{"compound": "reaction Ti(C6H6)2(g) + 3 SiH3Cl(g) → TiSi2(s) + 2 C6H6(g) + SiHCl3(g) + 4 H2(g)", "method": "rev-vdW-DF2", "remark": "this method missed its lab check, putting depositions too far uphill", "reaction energy without zero-point or thermal corrections [eV]": -2.11, "free energy of reaction, ΔGr, at 200 °C and a partial pressure of 1 bar for each gas [eV]": -3.68, "free energy of reaction, ΔGr, at 300 °C and a partial pressure of 1 bar for each gas [eV]": -3.98, "free energy of reaction, ΔGr, at 400 °C and a partial pressure of 1 bar for each gas [eV]": -4.29}
{"compound": "reaction Ir(CH2CHCH2)3(g) + 21/2 O2(g) → Ir(s) + 9 CO2(g) + 9/2 H2(g) + 3 H2O(g)", "method": "r²SCAN+rVV10//rev-vdW-DF2", "remark": "this method missed its lab check, putting depositions too far uphill", "reaction energy without zero-point or thermal corrections [eV]": -43.07, "free energy of reaction, ΔGr, at 200 °C and a partial pressure of 1 bar for each gas [eV]": -46.28, "free energy of reaction, ΔGr, at 300 °C and a partial pressure of 1 bar for each gas [eV]": -46.85, "free energy of reaction, ΔGr, at 400 °C and a partial pressure of 1 bar for each gas [eV]": -47.43}
{"compound": "reaction Rh(EtCp)(cod)(g) + 15/2 N2H4(g) → Rh(s) + 15 HCN(g) + 18 H2(g)", "system": "cod: 1,5-cyclooctadiene", "method": "optB88-vdW//rev-vdW-DF2", "remark": "this method missed its lab check, putting depositions too far uphill", "reaction energy without zero-point or thermal corrections [eV]": 17.34, "free energy of reaction, ΔGr, at 200 °C and a partial pressure of 1 bar for each gas [eV]": -4.25, "free energy of reaction, ΔGr, at 300 °C and a partial pressure of 1 bar for each gas [eV]": -7.72, "free energy of reaction, ΔGr, at 400 °C and a partial pressure of 1 bar for each gas [eV]": -11.25}
{"compound": "the reaction MoCl5(g) + 5/2 CH3OH(g) → Mo(s) + 5/2 HCHO(g) + 5 HCl(g)", "method": "r²SCAN+rVV10//rev-vdW-DF2", "remark": "this method missed its lab check, putting depositions too far uphill", "reaction energy without zero-point or thermal corrections [eV]": 4.10, "free energy of reaction, ΔGr, at 200 °C and a partial pressure of 1 bar for each gas [eV]": 0.95, "free energy of reaction, ΔGr, at 300 °C and a partial pressure of 1 bar for each gas [eV]": 0.43, "free energy of reaction, ΔGr, at 400 °C and a partial pressure of 1 bar for each gas [eV]": -0.08}
{"compound": "the reaction 2 RuCl4(g) + 17/3 SiH3N(CH3)2(g) → Ru2Si3(s) + 8/3 SiHCl3(g) + 17/3 CH3NCH2(g) + 10 H2(g)", "method": "optB88-vdW//rev-vdW-DF2", "remark": "this method missed its lab check, putting depositions too far uphill", "reaction energy without zero-point or thermal corrections [eV]": -4.70, "free energy of reaction, ΔGr, at 200 °C and a partial pressure of 1 bar for each gas [eV]": -11.87, "free energy of reaction, ΔGr, at 300 °C and a partial pressure of 1 bar for each gas [eV]": -13.10, "free energy of reaction, ΔGr, at 400 °C and a partial pressure of 1 bar for each gas [eV]": -14.35}
{"compound": "reaction Ru(acac)3(g) + 57/4 O2(g) → Ru(s) + 9 CO2(g) + 6 CO(g) + 21/2 H2O(g)", "system": "acac: acetylacetonate", "method": "rev-vdW-DF2", "remark": "this method missed its lab check, putting depositions too far uphill", "reaction energy without zero-point or thermal corrections [eV]": -51.83, "free energy of reaction, ΔGr, at 200 °C and a partial pressure of 1 bar for each gas [eV]": -59.25, "free energy of reaction, ΔGr, at 300 °C and a partial pressure of 1 bar for each gas [eV]": -60.75, "free energy of reaction, ΔGr, at 400 °C and a partial pressure of 1 bar for each gas [eV]": -62.24}
{"compound": "the reaction Ni(CH2CHCH2)Cp(g) + 2 SiH3CH3(g) → NiSi2(s) + 5 C2H2(g) + 6 H2(g)", "method": "RPBE//rev-vdW-DF2", "remark": "this method missed its lab check, putting depositions too far uphill", "reaction energy without zero-point or thermal corrections [eV]": 10.45, "free energy of reaction, ΔGr, at 200 °C and a partial pressure of 1 bar for each gas [eV]": 4.32, "free energy of reaction, ΔGr, at 300 °C and a partial pressure of 1 bar for each gas [eV]": 3.25, "free energy of reaction, ΔGr, at 400 °C and a partial pressure of 1 bar for each gas [eV]": 2.17}
{"compound": "reaction 32 Mo(s) + Mo(acac)3(g) → 15 Mo2C(s) + 3 MoO2(s) + 21/2 H2(g)", "system": "acac: acetylacetonate", "method": "r²SCAN+rVV10//rev-vdW-DF2", "remark": "this method missed its lab check, putting depositions too far uphill", "reaction energy without zero-point or thermal corrections [eV]": -10.94, "free energy of reaction, ΔGr, at 200 °C and a partial pressure of 1 bar for each gas [eV]": -18.20, "free energy of reaction, ΔGr, at 300 °C and a partial pressure of 1 bar for each gas [eV]": -19.13, "free energy of reaction, ΔGr, at 400 °C and a partial pressure of 1 bar for each gas [eV]": -20.11}
{"compound": "reaction RuSi(s) + SiH2I2(g) → 1/2 Ru2Si3(s) + 1/2 SiI4(g) + H2(g)", "method": "rev-vdW-DF2", "remark": "not checked against measurements", "reaction energy without zero-point or thermal corrections [eV]": -0.41, "free energy of reaction, ΔGr, at 200 °C and a partial pressure of 1 bar for each gas [eV]": -0.57, "free energy of reaction, ΔGr, at 300 °C and a partial pressure of 1 bar for each gas [eV]": -0.60, "free energy of reaction, ΔGr, at 400 °C and a partial pressure of 1 bar for each gas [eV]": -0.63}
{"compound": "reaction TiCl4(g) + 7/2 [AlI3]2(g) + 13/2 H2(g) → Al3Ti(s) + 4 AlClI2(g) + 13 HI(g)", "method": "rev-vdW-DF2", "remark": "this method missed its lab check, putting depositions too far uphill", "reaction energy without zero-point or thermal corrections [eV]": 14.52, "free energy of reaction, ΔGr, at 200 °C and a partial pressure of 1 bar for each gas [eV]": 9.42, "free energy of reaction, ΔGr, at 300 °C and a partial pressure of 1 bar for each gas [eV]": 8.48, "free energy of reaction, ΔGr, at 400 °C and a partial pressure of 1 bar for each gas [eV]": 7.56}
{"compound": "the reaction TaF5(g) + 13/2 SiH2I2(g) → TaSi2(s) + 5/4 SiF4(g) + 13/4 SiI4(g) + 13/2 H2(g)", "method": "r²SCAN+rVV10//rev-vdW-DF2", "remark": "this method missed its lab check, putting depositions too far uphill", "reaction energy without zero-point or thermal corrections [eV]": -2.93, "free energy of reaction, ΔGr, at 200 °C and a partial pressure of 1 bar for each gas [eV]": -4.06, "free energy of reaction, ΔGr, at 300 °C and a partial pressure of 1 bar for each gas [eV]": -4.26, "free energy of reaction, ΔGr, at 400 °C and a partial pressure of 1 bar for each gas [eV]": -4.47}
{"compound": "reaction Ir(EtCp)(cod)(g) + SiHCl3(g) + 7/2 H2(g) → IrSi(s) + cyclo[C(CHCH3)CHCHCHCH](g) + 2 C2H4(g) + C2H2(g) + 2 CH4(g) + 3 HCl(g)", "system": "cod: 1,5-cyclooctadiene", "method": "optB88-vdW//rev-vdW-DF2", "remark": "this method missed its lab check, putting depositions too far uphill", "reaction energy without zero-point or thermal corrections [eV]": 3.00, "free energy of reaction, ΔGr, at 200 °C and a partial pressure of 1 bar for each gas [eV]": -0.25, "free energy of reaction, ΔGr, at 300 °C and a partial pressure of 1 bar for each gas [eV]": -0.93, "free energy of reaction, ΔGr, at 400 °C and a partial pressure of 1 bar for each gas [eV]": -1.59}
{"compound": "reaction 3 Mo(C6H6)2(g) + 1/3 Si3H8(g) → Mo3Si(s) + 6 C6H6(g) + 4/3 H2(g)", "method": "optB88-vdW//rev-vdW-DF2", "remark": "this method missed its lab check, putting depositions too far uphill", "reaction energy without zero-point or thermal corrections [eV]": -6.05, "free energy of reaction, ΔGr, at 200 °C and a partial pressure of 1 bar for each gas [eV]": -8.83, "free energy of reaction, ΔGr, at 300 °C and a partial pressure of 1 bar for each gas [eV]": -9.40, "free energy of reaction, ΔGr, at 400 °C and a partial pressure of 1 bar for each gas [eV]": -9.97}
{"compound": "deposition of NbSi2(s) from NbI5(g) and 13/2 SiH3Cl(g), releasing 5/4 SiI4(g), 13/4 SiH2Cl2(g) and 13/2 H2(g)", "method": "rev-vdW-DF2", "remark": "this method missed its lab check, putting depositions too far uphill", "reaction energy without zero-point or thermal corrections [eV]": -2.33, "free energy of reaction, ΔGr, at 200 °C and a partial pressure of 1 bar for each gas [eV]": -4.03, "free energy of reaction, ΔGr, at 300 °C and a partial pressure of 1 bar for each gas [eV]": -4.35, "free energy of reaction, ΔGr, at 400 °C and a partial pressure of 1 bar for each gas [eV]": -4.67}
{"compound": "reaction 8/3 IrAl(s) + Ir(acac)(CO)2(g) → 4/3 Al2O3(s) + 11/3 Ir(s) + 21/4 C(s) + 7/4 CH4(g)", "system": "acac: acetylacetonate", "method": "rev-vdW-DF2", "remark": "this method missed its lab check, putting depositions too far uphill", "reaction energy without zero-point or thermal corrections [eV]": -11.32, "free energy of reaction, ΔGr, at 200 °C and a partial pressure of 1 bar for each gas [eV]": -10.96, "free energy of reaction, ΔGr, at 300 °C and a partial pressure of 1 bar for each gas [eV]": -10.86, "free energy of reaction, ΔGr, at 400 °C and a partial pressure of 1 bar for each gas [eV]": -10.76}